PBE predicts that BaNiS2 (space group P4/nmm) has a density of states within about 0.2 eV of the Fermi level of 0.500 states/eV per atom.

rev-vdW-DF2 gives a neutral single vacancy in Pt (platinum) (27-atom cell, from the pure elements) (remark: doubtful: it includes the strain energy of another functional's geometry) a formation energy of 0.55 eV. When Pt (fcc, Fm-3m) is measured, the vacancy formation energy is 1.51 eV.

PBEsol predicts that an indium dopant on a chromium site in rutile-type chromium dioxide (1 in 8) has a density of states within about 0.4 eV of the Fermi level of 0.367 states/eV per atom, a net spin moment of the cell of 13 μB and a largest spin moment on one atom of 1.706 μB.

r2SCAN predicts that Si (silicon) has a calculated band gap of 0.79 eV. When it is measured, the band gap is 1.12 eV (adamantine, 300 K).

vdW-DF-cx gives a 2D sheet of GaS (gallium(II) sulfide) an electron affinity of 3.68 eV.

r2SCAN predicts that a 2D sheet of W2MoReSe4S4 has a calculated band gap of 0.00 eV.

PBE+D3(BJ) predicts that CdSnTe3(11-20) surface (space group R3m) (8.7 Å film) has an electron affinity of 4.03 eV.

HSE06+D3(BJ) predicts that In2AlGaP3As (space group Pm) (remark: doubtful: it includes the strain energy of another functional's geometry) has an energy of mixing from In2Ga2P3As and In2Al2P3As in the R3m structure of 0.616 meV/atom.